1. Y$_2$Ni$_3$Zn (No. 194): r²SCAN d$_{NN}$(Ni–Zn) 2.53 Å, d$_{NN}$(Y–Ni) 2.92 Å
2. Hf4Fe3Ir (Pmmm): r²SCAN d$_{NN}$(Hf–Fe) 2.68 Å, d$_{NN}$(Hf–Ir) 2.76 Å
3. Hf$_2$RuGa$_2$ (No. 127): r²SCAN Ga–Ga nearest-neighbor distance 2.47 Å, d$_{NN}$(Ru–Ga) 2.62 Å, d$_{NN}$(Hf–Ga) 2.65 Å
4. Tl2CrTi2S6 (P-1): r²SCAN d$_{NN}$(Cr–S) 2.42 Å, d$_{NN}$(Ti–S) 2.42 Å, d$_{NN}$(Tl–S) 3.13 Å
5. MgCuIn$_2$ (No. 63): r²SCAN d$_{NN}$(Cu–In) 2.69 Å, d$_{NN}$(Mg–Cu) 2.80 Å
6. LiTl2RhCl6 (P-3m1): r2SCAN+rVV10 d$_{NN}$(Rh–Cl) 2.35 Å, d$_{NN}$(Li–Cl) 2.49 Å, d$_{NN}$(Tl–Cl) 3.31 Å
7. BaSrMnTe$_3$ (No. 62): r2SCAN+rVV10 d$_{NN}$(Mn–Te) 2.69 Å, d$_{NN}$(Sr–Te) 3.41 Å, d$_{NN}$(Ba–Te) 3.43 Å
8. La$_4$BiSb$_2$Te (No. 10): r2SCAN+rVV10 d$_{NN}$(La–Sb) 3.23 Å, d$_{NN}$(La–Bi) 3.29 Å, d$_{NN}$(La–Te) 3.30 Å
9. SrScRh2 (P4/mmm): r²SCAN d$_{NN}$(Sc–Rh) 2.76 Å, d$_{NN}$(Sr–Rh) 3.15 Å
10. Y$_3$Ni$_3$Ge (No. 12): r²SCAN d$_{NN}$(Ni–Ge) 2.37 Å, Ni–Ni nearest-neighbor distance 2.39 Å, d$_{NN}$(Y–Ni) 2.88 Å
11. La8RuAu2 (C2/m): r²SCAN d$_{NN}$(La–Ru) 2.70 Å, d$_{NN}$(La–Au) 3.12 Å, La–La nearest-neighbor distance 3.41 Å
12. Sr$_3$Co$_4$Si$_4$ (No. 217): r²SCAN d$_{NN}$(Co–Si) 2.35 Å, d$_{NN}$(Sr–Si) 3.00 Å